With LDA, we obtain for a Ni₄Ti(110) slab in I4/m, #87 (film 11.9 angstroms in thickness) an electronic DOS in a window of about ±0.2 eV centered on the Fermi energy of 1.173 states/eV per atom.
Calculations on a Nb₃Ta₈(110) slab in C2/m, #12 (film 4.4 angstroms in thickness) with HSE yield an electronic DOS in a window of about ±0.2 eV centered on the Fermi energy of 0.812 states/eV per atom.
With HSE, we obtain for a (110) film of PdNiCu4 (about 9 Å thick) an electronic DOS in a window of about ±0.2 eV centered on the Fermi energy of 0.307 states/eV per atom.
With r²SCAN, we obtain for CoSc₅ in C2/m, #12 an electronic DOS in a window of about ±0.2 eV centered on the Fermi energy of 1.199 states/eV per atom.
Calculations on the (110) surface of MnNi2Al3 in P4/mmm (4.0 Å film) with PBEsol+SOC yield an electronic DOS in a window of about ±0.2 eV centered on the Fermi energy of 0.652 states/eV per atom, a highest spin moment of any atom of 3.055 μB and a largest magnitude of the atomic orbital moment μ_L of 0.014 μB.
With GGA-PBEsol, we obtain for the (100) surface of ScCoNiGe2 in I-4m2 (7.6 Å film) an electronic DOS in a window of about ±0.2 eV centered on the Fermi energy of 0.608 states/eV per atom and a highest spin moment of any atom of 0.000 μB.
Calculations on a (110) film of Pd5Sn (about 9 Å thick ({111} on the underlying cubic axes), with Ni for the outermost Pd) with GGA-PBEsol yield an electronic DOS in a window of about ±0.2 eV centered on the Fermi energy of 1.361 states/eV per atom, a spin polarization near the Fermi level of -58.76 % and a highest spin moment of any atom of 0.703 μB.
With GGA-PBEsol, we obtain for a CuDySb₂(100) slab in P4/nmm, #129 (film 4.3 angstroms in thickness) an electronic DOS in a window of about ±0.2 eV centered on the Fermi energy of 1.925 states/eV per atom, a spin polarization near the Fermi level of -84.21 % and a highest spin moment of any atom of 4.513 μB.
Calculations on the (100) surface of CaZn2GaAl in Imm2 (10.2 Å film) with vdW-DF-cx (remark: doubtful) yield an electronic DOS in a window of about ±0.2 eV centered on the Fermi energy of 0.390 states/eV per atom.
With LDA, we obtain for a (0001) film of YbAl2Ge2 (about 14 Å thick, with In for the outermost Al) (remark: doubtful) an electronic DOS in a window of about ±0.2 eV centered on the Fermi energy of 0.705 states/eV per atom.
Calculations on a Zn₂Zr₄S(100) slab in C2/m, #12 (film 8.9 angstroms in thickness) with HSE yield an electronic DOS in a window of about ±0.2 eV centered on the Fermi energy of 0.817 states/eV per atom.
With GGA-PBEsol, we obtain for a FeScC₂(100) slab in P4/nmm, #129 (film 5.0 angstroms in thickness) an electronic DOS in a window of about ±0.2 eV centered on the Fermi energy of 0.638 states/eV per atom, a spin polarization near the Fermi level of -39.78 % and a highest spin moment of any atom of 2.009 μB.
With GGA-PBEsol, we obtain for the (111) surface of La6CSb2 in Fm-3m (5.8 Å film) an electronic DOS in a window of about ±0.2 eV centered on the Fermi energy of 1.690 states/eV per atom.
Calculations on a Cu₂AsSe₂S(010) slab in Cmc2₁, #36 (film 7.3 angstroms in thickness) with GGA-PBEsol yield an electronic DOS in a window of about ±0.2 eV centered on the Fermi energy of 0.567 states/eV per atom.
Calculations on Sc₄BBrCl₄ in C2/m, #12 with r²SCAN+SOC yield an electronic DOS in a window of about ±0.2 eV centered on the Fermi energy of 0.420 states/eV per atom.
Calculations on PdMoTa₂ in P4/mmm, #123 with r²SCAN+SOC yield an electronic DOS in a window of about ±0.2 eV centered on the Fermi energy of 0.782 states/eV per atom and a mean magnitude of the group velocity on the Fermi surface of 4.121 10⁵ m/s.